{"formula": "MgNb2RuSe6", "sg": "Pm", "xc": "r2SCAN+rVV10", "net moment [μB/atom]": 0.00}
{"formula": "RhOSe", "sg": "R-3m", "xc": "r2SCAN+rVV10", "remark": "the magnetic order is undecided", "net moment [μB/atom]": 0.06}
{"formula": "LiFe(O2)2", "sg": "P4_2/n", "xc": "r2SCAN+U", "net moment [μB/atom]": 0.00}
{"formula": "BeGe2P2", "sg": "F222", "xc": "r2SCAN+rVV10", "net moment [μB/atom]": 0.00}
{"formula": "Cu3NbO4", "sg": "P-1", "xc": "r2SCAN", "net moment [μB/atom]": 0.00}
{"formula": "LiPtSb", "sg": "P42/mmc", "xc": "r2SCAN", "net moment [μB/atom]": 0.00}
{"formula": "Cu2TaNiS4", "sg": "P-42m", "xc": "r2SCAN+rVV10", "remark": "the magnetic order is undecided", "net moment [μB/atom]": 0.12}
{"formula": "Sr3LaWN5", "sg": "P2_1/c", "xc": "r2SCAN", "net moment [μB/atom]": 0.00}
{"formula": "MoCo3Ni3", "sg": "P6_3/m", "xc": "r2SCAN", "net moment [μB/atom]": 0.00}
{"formula": "In4As2Se3", "sg": "C2", "xc": "r2SCAN+rVV10", "net moment [μB/atom]": 0.00}
{"formula": "Mn3RuGaSb5", "sg": "P3m1", "xc": "r2SCAN+rVV10", "remark": "the magnetic order is undecided", "net moment [μB/atom]": 1.11}
{"formula": "ScTi3Fe4Sn4", "sg": "Pm", "xc": "r2SCAN", "net moment [μB/atom]": 0.01}
{"formula": "NiMnSc2O6", "sg": "P2_1/c", "xc": "r2SCAN+U", "net moment [μB/atom]": 0.50}
{"formula": "Ga2N", "sg": "C222_1", "xc": "r2SCAN", "net moment [μB/atom]": 0.00}
{"formula": "Co2Hf2NbN5", "sg": "Cmc2_1", "xc": "r2SCAN", "net moment [μB/atom]": 0.00}
{"formula": "rubidium auride", "sg": "Pm-3m", "xc": "r2SCAN", "net moment [μB/atom]": 0.00}
{"formula": "Mg8VO9", "sg": "P-3m1", "xc": "r2SCAN+U", "net moment [μB/atom]": 0.00}
{"formula": "FeCoNi2B2", "sg": "Fmm2", "xc": "r2SCAN", "remark": "the magnetic order is undecided", "net moment [μB/atom]": 0.70}
{"formula": "MnTiO(PO4)", "sg": "C2/c", "xc": "r2SCAN+U", "net moment [μB/atom]": 0.00}
{"formula": "Mg2Ti3O8", "sg": "P6_3mc", "xc": "r2SCAN", "net moment [μB/atom]": 0.00}
{"formula": "Ti2FeRh4AlB2", "sg": "P4/mbm", "xc": "r2SCAN", "remark": "the magnetic order is undecided", "net moment [μB/atom]": 0.03}
{"formula": "SrZnGa2S5", "sg": "P2_12_12_1", "xc": "r2SCAN", "net moment [μB/atom]": 0.00}
{"formula": "TaCrC", "sg": "Pmmn", "xc": "r2SCAN", "net moment [μB/atom]": 0.00}
{"formula": "V3PdSb3", "sg": "P-1", "xc": "r2SCAN+rVV10", "net moment [μB/atom]": 0.00}